DFT results

a Si vacancy near the interface of SiO2 on 4H-SiC(1-100), 5.5 Å into the 4H-SiC from interface 1, at a site bonded to 4 C | TASK (remark: one site in one model; the same calculation in HSE06 missed its lab check) | (-1/-2) charge transition level above the VBM of 4H-SiC: 2.06 eV | (-2/-3) charge transition level above the VBM of 4H-SiC: 2.57 eV
V_Si near the Al$_{2}$O$_{3}$/4H-SiC(0001) interface, Al$_{2}$O$_{3}$/4H-SiC(0001) (Si-face), interface 1, depth 0.8 Å in the 4H-SiC, coordinated by 3 C + 1 O | HSE (remark: one site in one model; a metastable level; the defect moves or rebonds away from this site; a broken-symmetry spin state; this method missed its lab check) | (+1/0) charge transition level above the VBM of 4H-SiC: 2.32 eV | depth of the +1/0 charge transition level below the conduction band edge of 4H-SiC: 0.81 eV | E(+1/0) − E$_{V}$, with E$_{V}$ of amorphous Al$_{2}$O$_{3}$: 3.92 eV | (+1/0) charge transition level below the CBM of amorphous Al$_{2}$O$_{3}$: 1.52 eV